crystal, symmetry, experimental value, functional, n, linear birefringence
ZnTiO3, P21/c, -, "r²SCANh, of the electrons alone, at long wavelengths", 2.258, 0.155
Hg5Zn7S12, I-4, -, "r²SCANh, of the electrons alone, at long wavelengths", 2.494, 0.032
CsRb3Hf4Ge3O16, P1, -, "r²SCANh, of the electrons alone, at long wavelengths", 1.582, 0.011
strontium cyanate (SrC2O2N2), R3c, -, "r²SCANh, of the electrons alone, at long wavelengths", 1.715, 0.286
Li2MgSiTe4, I-4, -, "r²SCAN, of the electrons alone, at long wavelengths", 2.343, 0.068
TiV2O7, R-3, -, "r²SCAN+U, of the electrons alone, at long wavelengths", 2.179, 0.004
BaScHfSbSe6, Pc, -, "HSEsol, of the electrons alone, at long wavelengths", 2.982, 0.153
calcium metaniobate (CaNb2O6), P-3, "CaNb2O6 (fersmite, Pbcn): refractive index = 2.18 (single crystal, greatest principal value)", "r²SCAN+U, of the electrons alone, at long wavelengths", 2.040, 0.394
Rb3MgTiBr9, P6322, -, "r²SCAN, of the electrons alone, at long wavelengths", 1.853, 0.020
Y2Ti3O9, P212121, -, "r²SCAN, of the electrons alone, at long wavelengths", 2.303, 0.061
Li2Zn4W4SiO16F6, C2/m, -, "r²SCANh, of the electrons alone, at long wavelengths", 1.904, 0.256
Cs2LuGaO4, P1, -, "r²SCANh, of the electrons alone, at long wavelengths", 1.720, 0.005
gadolinium tungstate (Gd2W3O12), P213, -, "HSE06, of the electrons alone, at long wavelengths", 1.572, 0.000
Si17C18, Cm, -, "r²SCAN, of the electrons alone, at long wavelengths", 2.579, 0.033
Ti5WO13, P-1, -, "HSE06, of the electrons alone, at long wavelengths", 2.378, 0.103
Ba2InUS6, P21/c, -, "HSE06, on the structure from r²SCAN, of the electrons alone, at long wavelengths", 2.511, 0.022